Computed values

P in place of Si at the interface of C49-TiSi2(131) on Si(111), 1.3×10¹⁴ per cm² by r2SCAN meta-GGA (remark: an idealized interface; this method failed its lab check) -> Schottky barrier height for electrons 0.51 eV, Schottky barrier height to p-type material, φ_Bp 0.27 eV
Fm-3m ThSe(100) on P21/m Pt6Si5(001) by r2SCAN+rVV10 -> W_sep 2.64 J/m^2, minimum interfacial distance 2.77 Å, ΔΦ (ThSe relative to Pt6Si5) -2.54 eV
As in place of Ge or Si at the interface of SiO2 on Si0.75Ge0.25(001), 1.66×10¹⁴ per cm² by r2SCAN meta-GGA (remark: a nearly equal site gives another shift; energies inside the oxide are probably several eV too high; an idealized interface; this method failed its lab check) -> energy at the Ge site in bulk Si0.75Ge0.25 relative to the main interface site -0.09 eV, energy at the Si site in bulk Si0.75Ge0.25 relative to the main interface site -0.01 eV, relative energy (Ge-site substitution in the 6th Si0.75Ge0.25 atomic layer vs. main interfacial site) -0.03 eV, site energy for Ge-site substitution in the third atomic plane of Si0.75Ge0.25 (referenced to the main interfacial site) 0.09 eV, E_rel (Si site, Si0.75Ge0.25 atomic layer 2, main interface site = 0) 0.04 eV, E_rel (Ge site, Si0.75Ge0.25 atomic layer 2, main interface site = 0) 0.00 eV
Pnma Co2Si(001) on C2/m Al2O3(100) by r2SCAN+rVV10 -> minimum interfacial distance 2.12 Å, dipole-induced potential shift at the interface 0.61 eV
CdP2Sn (space group I-42d, tetragonal) by dielectric-dependent hybrid r2SCAN -> calculated E_g (with SOC) 1.32 eV [observed: band gap = 1.17 eV (chalcopyrite)]
SrMoO4 (112)–Pt (001) interface by r2SCAN+rVV10 (remark: this method failed a lab check: a work of adhesion's change between two substrates) -> W_sep 0.93 J/m^2, min(W_sep, 2γ_metal) 0.93 J/m^2, equilibrium wetting angle θ_eq 129 deg
YNi on Si(110) by r2SCAN with HSE06 band edges (remark: this method failed its lab check) -> electron injection barrier 0.53 eV, hole injection barrier 0.59 eV
amorphous Y0.8Ga0.2O1.5 on GaN by r2SCAN with hybrid band edges (remark: a learned potential made the glass) -> valence-edge offset (hole barrier) 1.163 eV
Cu2WS4 (001) on top of MgGeN2 (010) by r2SCAN+rVV10 -> W_sep 0.47 J/m^2, minimum interfacial distance 2.64 Å, dipole-induced potential shift at the interface -0.49 eV
P42/nmc Zn3P2(101) on P-3m1 La2O3(0001) by r2SCAN+rVV10 with HSE06 band edges -> valence band step from La2O3 to Zn3P2 3.07 eV, conduction band step from La2O3 to Zn3P2 -1.04 eV
interface of GaAs0.1875P0.5Sb0.3125 with InGaP (In fraction 0.625), strained to GaAs (001) by HSE06 + spin-orbit coupling -> conduction band step from GaAs0.1875P0.5Sb0.3125 to In0.625Ga0.375P -0.310 eV, valence band step from In0.625Ga0.375P to GaAs0.1875P0.5Sb0.3125 0.574 eV, calculated E_g(GaAs0.1875P0.5Sb0.3125) 1.481 eV, calculated E_g(In0.625Ga0.375P) 1.745 eV
Pt3Ge (101) on top of BaGeO3 (001) by r2SCAN+rVV10 -> minimum interfacial distance 1.91 Å, dipole-induced potential shift at the interface 2.29 eV